First-principles data

α-Pt2Si, uniaxially strained by -2% along [110]
functional: HSE06
calculated band gap: 0.00 eV

hexagonal PuSi2 (plutonium silicide) (space group P6/mmm)
functional: HSE06
remark: not the ground state
calculated band gap: 0.00 eV

K4TlInCl6 (space group C2/m), +1% biaxial strain in the (010) plane
functional: HSE06
calculated band gap: 4.30 eV

Zr2Pt2Te3Se5 (space group Pm), +1.6% uniaxial strain along [010], other dimensions held
functional: HSE06
calculated band gap: 0.00 eV